Simulation summary

crystal & functional & remark & result \\
\hline
Fm-3m ScS(100) on Fm-3m Cu(100) & r²SCAN+rVV10 & - & work of separation per unit area 1.56 J m-2; d$_{min}$ (film–substrate) 2.86 Å; contact potential -1.76 eV \\
P42/mnm RuO2(110) on Im-3m Mo(100) & r²SCAN+rVV10 & - & work of separation per unit area 5.23 J m-2; d$_{min}$ (film–substrate) 2.01 Å; contact potential 1.60 eV \\
Pm-3m VRh3(100) on Pm-3m SrTiO3(100) & r²SCAN+rVV10 & this method failed a lab check: work of separation & work of separation per unit area 3.45 J m-2 \\
P63/mmc Nb2AlC(0001) on Fm-3m LaMg3(111) & r²SCAN+rVV10 & - & work of separation per unit area 2.82 J m-2; d$_{min}$ (film–substrate) 2.89 Å; contact potential 1.15 eV \\
cubic MgAl$_2$O$_4$ (110)/orthorhombic Bi$_2$Al$_4$O$_9$ (010), coincidence cell 2 & r²SCAN+rVV10 & - & work of separation per unit area 0.690 J m-2; d$_{min}$ (film–substrate) 1.89 Å; interface dipole potential step ΔV 0.928 eV \\
cubic Fe (100)/cubic SrO (100), coincidence cell 2 & r²SCAN+rVV10 & this method failed a lab check: work of separation & work of separation per unit area 0.824 J m-2 \\
cubic BaSnO$_3$ (100)/orthorhombic SrZrO$_3$ (010) & r²SCAN+rVV10 & - & work of separation per unit area 3.10 J m-2; d$_{min}$ (film–substrate) 2.03 Å; interface dipole potential step ΔV 1.55 eV \\
rhombohedral LaCuO$_3$ (11$\bar{2}$0)/cubic NdTe (100) & r²SCAN+rVV10 & - & work of separation per unit area 3.62 J m-2; d$_{min}$ (film–substrate) 2.18 Å; contact potential 3.06 eV \\
tetragonal ZnF$_2$ (100)/tetragonal AuI (001), coincidence cell 2 & r²SCAN+rVV10 & - & work of separation per unit area 0.160 J m-2; d$_{min}$ (film–substrate) 3.01 Å; interface dipole potential step ΔV 0.107 eV \\
cubic LiI (100)/tetragonal Sr$_4$As$_2$O (001) & r²SCAN+rVV10 & - & work of separation per unit area 0.571 J m-2; d$_{min}$ (film–substrate) 2.51 Å; interface dipole potential step ΔV 1.09 eV \\
cubic CaS (100)/rhombohedral RbErS$_2$ (10$\bar{1}$1), coincidence cell 2 & r²SCAN+rVV10 & - & work of separation per unit area 0.326 J m-2; d$_{min}$ (film–substrate) 2.91 Å; interface dipole potential step ΔV 1.37 eV \\
Fm-3m SrSe(100) on P-3m1 BaMg2Bi2(0001) & r²SCAN+rVV10 & - & work of separation per unit area 0.710 J m-2; d$_{min}$ (film–substrate) 2.70 Å; interface dipole potential step ΔV -0.876 eV \\
film of rhombohedral BaGeF6 (01-12) on rhombohedral BaSnF6 (01-12), fit 4 & r²SCAN+rVV10 & - & work of separation per unit area 1.18 J m-2; d$_{min}$ (film–substrate) 2.73 Å; interface dipole potential step ΔV 0.0153 eV \\
cubic InP (110)/orthorhombic RuSb$_2$ (010) & r²SCAN+rVV10 & - & work of separation per unit area 1.30 J m-2; d$_{min}$ (film–substrate) 2.47 Å; interface dipole potential step ΔV 0.0811 eV \\
tetragonal In (101)/tetragonal AgAlS$_2$ (101) & r²SCAN+rVV10 & this method failed a lab check: work of separation & work of separation per unit area 0.839 J m-2 \\
double-layer CuC$_2$S$_2$O$_6$F$_6$ & r²SCAN+rVV10 & - & separation energy per unit area 0.170 J m-2; shear stiffness K$_s$ 12.3 GPa/nm; vertical separation Δz from the lower layer's top atom to the upper layer's bottom atom 2.38 Å \\
cubic SrF$_2$ (111)/tetragonal XeF$_2$ (110) & r²SCAN+rVV10 & - & work of separation per unit area 0.226 J m-2; d$_{min}$ (film–substrate) 2.69 Å; interface dipole potential step ΔV 0.295 eV \\
P63/mmc Ti(0001) on P-4m2 InGaSb2(100) [zincblende (110)] & r²SCAN+rVV10 & this method failed a lab check: work of separation & work of separation per unit area 2.47 J m-2 \\
orthorhombic TiSi (001)/monoclinic HfO$_2$ (10$\bar{1}$) & r²SCAN+rVV10 & this method failed a lab check: work of separation & work of separation per unit area 1.38 J m-2 \\
tetragonal WSi$_2$ (001)/cubic AlSb (100), coincidence cell 2 & r²SCAN+rVV10 & this method failed a lab check: work of separation & work of separation per unit area 2.01 J m-2 \\
orthorhombic YCrO$_3$ (100)/cubic InP (110) & r²SCAN+rVV10 & - & work of separation per unit area 0.768 J m-2; d$_{min}$ (film–substrate) 1.67 Å; interface dipole potential step ΔV -0.00220 eV \\
Fm-3m K2O(111) on I41/amd BaCu2O2(112), fit 2 & r²SCAN+rVV10 & - & work of separation per unit area 0.329 J m-2; d$_{min}$ (film–substrate) 2.64 Å; interface dipole potential step ΔV -1.48 eV \\
trigonal GeO$_2$ (10$\bar{1}$0)/orthorhombic Ta$_3$N$_5$ (110) & r²SCAN+rVV10 & - & work of separation per unit area 2.18 J m-2; d$_{min}$ (film–substrate) 1.82 Å; interface dipole potential step ΔV 0.820 eV \\
Pm-3m CsBr(110) on I-42d CuGaS2(110) & r²SCAN+rVV10 & - & work of separation per unit area 0.374 J m-2; d$_{min}$ (film–substrate) 2.50 Å; interface dipole potential step ΔV -2.14 eV \\